BaAg4TeSe2 in P4/mmm; r2SCAN+rVV10; magnetic moment: 0.00 μB/atom
FFeO in No. 31; r2SCAN+rVV10; magnetic moment: 0.00 μB/atom
B4Cr4Ga in No. 71; GGA-PBE; magnetic moment: 0.00 μB/atom
KCuCoF7 in P21; r2SCAN+U; magnetic moment: 0.20 μB/atom
RbOH·3H2O in P1; r2SCAN+rVV10; magnetic moment: 0.00 μB/atom
F2Ge in No. 152; r2SCAN+rVV10; magnetic moment: 0.00 μB/atom
EuIn in No. 221; GGA-PBE; magnetic moment: 0.00 μB/atom
LaPO4 in I41/a; r²SCAN; magnetic moment: 0.00 μB/atom
KO3Pd2 in No. 166; HSE06+D3; magnetic moment: 0.00 μB/atom
Co2TiZn in No. 225; r²SCAN; magnetic moment: 0.00 μB/atom
KMn2O6Sn in No. 63; GGA-PBE; magnetic moment: 0.10 μB/atom
YAuAl in Pnma; r²SCAN; magnetic moment: 0.00 μB/atom
BaF6Hf in No. 132; r²SCAN; magnetic moment: 0.00 μB/atom
CsTiBr3 in P63/mmc; r²SCAN; magnetic moment: 0.00 μB/atom
GdN2Th in No. 141; r²SCAN; magnetic moment: 0.00 μB/atom
B2FeRh5Sc2 in No. 127; GGA-PBE; magnetic moment: 0.42 μB/atom [measured: saturation moment per atom 0.33 μB (ordered Ti3Co5B2 type, maximum measured value)]
Cl2FeI in No. 5; GGA-PBE; magnetic moment: 0.00 μB/atom
Ba2CrWO6 in I4/mmm; r²SCAN; magnetic moment: 0.00 μB/atom
LiFe2F6 in C2; r²SCAN; magnetic moment: 0.33 μB/atom
Mn2PtBe2 in I4/mmm; r2SCAN+rVV10; magnetic moment: 0.00 μB/atom
KFeCoAs2 in I-4m2; r²SCAN; magnetic moment: 0.00 μB/atom
Li2MnN2 in No. 72; r²SCAN; magnetic moment: 0.00 μB/atom
Li3O4Os in No. 13; r²SCAN; magnetic moment: 0.00 μB/atom
Lu2Ni6B in Fm-3m; GGA-PBE; magnetic moment: 0.00 μB/atom